{"formula": "adsorbate-free monoclinic ZrO2(001) surface", "case": "ordered monolayer of the phosphonic acid C12H27O3P (R-PO(OH)2 → RPO3H* + H*, R = dodecyl, H* on a surface anion), molecules packed at 2.48 per nm², 2 to a cell", "xc": "rev-vdW-DF2", "remark": "this kind of calculation missed its lab check; such tilts were far too large; protons moved, so the layer isn't quite the equation's product; includes a rearrangement of the surface", "mean tilt of the tails from the surface normal [degrees]": 65.5}
{"formula": "unfunctionalized RuO2(110)", "case": "ordered monolayer of the sulfonic acid C8H18O3S (R-SO3H → RSO3* + H*, R = octyl, H* on a surface anion), molecules packed at 3.4 per nm², 2 to a cell", "xc": "rev-vdW-DF2", "remark": "this kind of calculation missed its lab check; r2SCAN+rVV10's magnetism here may be an artefact; such tilts were far too large; without spin, though the layer may be magnetic", "mean tilt of the tails from the surface normal [degrees]": 53.5}
{"formula": "fully OH-capped 4H-SiC(0001) surface, one OH per topmost Si", "case": "ordered monolayer of the silanetriol C11H26O4Si (O-H* + R-Si(OH)3 → O-Si(OH)2R* + H2O, R = 11-hydroxyundecyl), molecules packed at 3.49 per nm², 2 to a cell", "xc": "rev-vdW-DF2", "remark": "this kind of calculation missed its lab check; on the hexagonally stacked one of this polytype's two terraces; such tilts were far too large; the silanes aren't cross-linked", "mean tilt of the tails from the surface normal [degrees]": 50}
{"formula": "hydroxylated wurtzite ZnO(0001), with 5.6 bridging OH per nm²", "case": "ordered monolayer of the aminosilane C14H16F17NSi (O-H* + R-SiMe2(NMe2) → O-SiMe2R* + HNMe2, R = 1H,1H,2H,2H-perfluorodecyl), molecules packed at 2.22 per nm², 2 to a cell", "xc": "rev-vdW-DF2", "remark": "this kind of calculation missed its lab check; the polar slab has an unscreened field; such tilts were far too large", "mean tilt of the tails from the surface normal [degrees]": 52}
{"formula": "clean rutile SnO2(110) slab", "case": "ordered monolayer of the amine C18H39N (R-NH2 → RNH2*, R = octadecyl), molecules packed at 3.11 per nm², 2 to a cell", "xc": "rev-vdW-DF2", "remark": "this kind of calculation missed its lab check; sensitive to the slab's thickness; such tilts were far too large", "mean tilt of the tails from the surface normal [degrees]": 59}
{"formula": "unfunctionalized GaN(10-10)", "case": "ordered monolayer of the thiol C11H25NS (R-SH → RS* + H*, R = 11-aminoundecyl, H* on a surface anion), molecules packed at 2.43 per nm², 2 to a cell", "xc": "rev-vdW-DF2", "remark": "this kind of calculation missed its lab check; such tilts were far too large", "mean tilt of the tails from the surface normal [degrees]": 65.5}